Q: What does DFT-r2SCAN give for orthorhombic Ti2RuSi2 (titanium ruthenium silicide) (Immm) ((001) in-plane biaxial strain of +1.6%)?
A: The atomic volume is 15.0 Å3/atom.

Q: What does DFT-HSE06 give for tetragonal AgCuAl4 intermetallic (P4/mmm)?
A: The atomic volume is 17.3 Å3/atom.

Q: What does r²SCAN+rVV10 give for orthorhombic NiCuAl intermetallic (Imm2)?
A: The atomic volume is 11.7 Å3/atom.

Q: What does PET-OMAD-S+D3(BJ) (machine-learned potential) give for Ag2HgGeSe3Te (Cm) (at 4 GPa)?
A: The atomic volume is 22.8 Å3/atom.

Task: estimate the PBE0 result for monoclinic Sr4GeTeI2 (P2/m).
Answer: atomic volume 39.1 Å3/atom

Q: What does rigid-ion Morse (force field) give for tetragonal Sr2GeO4 (I4/mmm)?
A: The atomic volume is 13.1 Å3/atom.

Q: What does SevenNet-0 (machine-learned potential) give for orthorhombic Hf2AgNi intermetallic (Amm2)?
A: The atomic volume is 18.2 Å3/atom.

Task: estimate the SevenNet-l3i5 (machine-learned potential) result for orthorhombic CoBiS (cobalt bismuth sulfide) (Pmn2_1) ((010) in-plane biaxial strain of +2.25%).
Answer: atomic volume 18.8 Å3/atom